Crystal, Symmetry, System, Method, Result
Ga₂MgN₄Sn, "Pc, #7", -, r²SCAN+rVV10, volume 12 Å³/atom
PVZr, "Pnma, #62", -, DFT (r2SCAN), elongation of the equilibrium shape 1.05; flatness of the equilibrium shape 1; share of the equilibrium shape on its main form of face 27 %; mean surface energy of the equilibrium shape 2.215 J/m²; formation energy of a 5 nm particle -0.954 eV per atom; sphericity of the equilibrium shape 0.96
Bi₃Se₄, "R3̄m, #166", (0001) surface plane, RPBE, adsorption energy of H by RPBE 0.38 eV
CuSb₂Ti₅, "I4/mcm, #140", -, DFT (r2SCAN), net moment 0.0 μB/atom
As₂KNaO₇Zn, "P2₁/c, #14", -, DFT (r2SCAN), shear modulus 17 GPa; Young's modulus 44 GPa
Ge₂MgNiO₆, "C2/c, #15", "neutral O-site vacancy, O-rich limit", r²SCAN+U, defect formation energy 3.7 eV
SrLaGa4, P6/mmm, (10-12) surface, DFT (r2SCAN), surface energy 0.9 J/m2
Cu₁₅Hg₈ReS₈Si₈Te₂₄, "P1, #1", -, hybrid DFT (HSE06), theoretical band gap 0.4 eV
Mn₂Ni₄Zr₃, "P1̄, #2", (001) surface plane, the study of adsorption in BEEF-vdW (on RPBE's structures), spread of the adsorption energy of O over BEEF-vdW's ensemble 0.30 eV
Y3TaN4, Cmmm, (201) surface, DFT (r2SCAN), surface energy 1.2 J/m2
Ba₂₄O₄₀V₇Zn, "I4̄m2, #119", -, r²SCAN+U, density 5.75 g/cm³; energy above competing phases 10 meV/atom
MgSc2Te4, R-3m, -, r²SCAN+rVV10, volume 29 Å³/atom
La₄O₁₂Zr₃, "R3̄, #148", -, DFT (r2SCAN), shear modulus 78 GPa; Young's modulus 198 GPa
PrVO4, I41/amd, -, r²SCAN+rVV10, bulk modulus 129 GPa
pyrite-type RuS₂, "Pa3̄, #205", -, DFT (r2SCAN), shear modulus 132 GPa; Young's modulus 319 GPa
GeO₆Ti₂, "Ibam, #72", (011) surface plane, r²SCAN+rVV10, surface energy 0.8 J/m2
Ba₂O₄V, "P2₁/c, #14", -, r²SCAN+U+rVV10, density 5.44 g/cm³; energy above competing phases -2 meV/atom
FeSe₃Ta, "P2₁/m, #11", -, r²SCAN+rVV10, barrier to sliding 3.25 meV/Å²
TaTe₄Tl₃, "I4̄3m, #217", -, DFT (r2SCAN), theoretical band gap 1.8 eV
AsCu₃, "P6₃/mmc, #194", (0001) surface plane, RPBE, adsorption energy of whole O2 in RPBE -0.36 eV
Co₈Pt, "I4/mmm, #139", -, DFT (r2SCAN), bulk modulus 201 GPa
P₂Pt₃S₈, "P3̄m1, #164", -, DFT (r2SCAN), volume 25 Å³/atom
BaSr4O5, C2/m, -, DFT (r2SCAN), density 5.24 g/cm³; energy above competing phases 17 meV/atom; cohesive energy 5.25 eV/atom
BiCuOSe, P4/nmm, neutral Bi vacancy, r²SCAN+rVV10 with the RPA's correction, energy of a vacancy of Bi with the RPA's correction 1.91 eV